Computed values

With CHGNet 0.3.0 (machine-learned potential), we obtain for gallium molybdenum oxide (Ga2MoO6) [P42/mnm] a frequency of the lowest Γ-point optical mode (negative values denote imaginary frequencies) of 69.34 cm-1.

Calculations on tin lead silicide (Sn2PbSi5) [Cmm2] with GFN1-xTB (tight binding) yield a frequency of the lowest Γ-point optical mode (negative values denote imaginary frequencies) of 37.12 cm-1.

With SevenNet-l3i5 (machine-learned potential), we obtain for In4AlSb5 [R3m] a frequency of the lowest Γ-point optical mode (negative values denote imaginary frequencies) of 21.32 cm-1.

Calculations on tantalum titanium nitride (TaTiN2) [P-6] with MACE-MPA-0 (machine-learned potential) yield a frequency of the lowest Γ-point optical mode (negative values denote imaginary frequencies) of 98.66 cm-1.

With PET-OMat-S (machine-learned potential), we obtain for D022 titanium trialuminide [I4/mmm] a frequency of the lowest Γ-point optical mode (negative values denote imaginary frequencies) of 202.8 cm-1.

With r2SCAN, we obtain for trigonal BaSi2 [P-3m1] (-1.5% biaxial strain in the (0001) plane) a frequency of the lowest Γ-point optical mode (negative values denote imaginary frequencies) of 139.3 cm-1.

Calculations on B2 RuSc [Pm-3m] (uniaxially strained by +3% along [110]) with PBE yield a frequency of the lowest Γ-point optical mode (negative values denote imaginary frequencies) of 196.3 cm-1.

With LDA, we obtain for CdZnS2 [P-4m2] (+2% uniaxial strain along [110], other dimensions held) a frequency of the lowest Γ-point optical mode (negative values denote imaginary frequencies) of 66.00 cm-1.

Calculations on gallium vanadate (GaVO4) [Pmc21] with PET-MAD-S 1.6 (machine-learned potential) yield a frequency of the lowest Γ-point optical mode (negative values denote imaginary frequencies) of -289.2 cm-1.

With LDA, we obtain for AsBrCd2 [R-3m] a frequency of the lowest Γ-point optical mode (negative values denote imaginary frequencies) of 38.89 cm-1.

With RPBE, we obtain for perovskite potassium nickel trifluoride (+0.8% (001) biaxial strain) (remark: doubtful) a frequency of the lowest Γ-point optical mode (negative values denote imaginary frequencies) of 127.3 cm-1.

With PET-OMat-S (machine-learned potential), we obtain for TaNbSe5 [Amm2] a frequency of the lowest Γ-point optical mode (negative values denote imaginary frequencies) of -92.25 cm-1.